a free-standing (001) film of 10 cation layers cut from α-PbO2-type (Pbcn) TiO2, indexed on a 4.5 × 5.5 × 4.9 Å cell, bare / PBEsol on r2SCAN+rVV10 geometries (remark: not checked against measurements) / γ_surf (mean of both faces): 1.20 J m-2 / absolute difference in E_vac between the top and bottom surfaces: 0.00 eV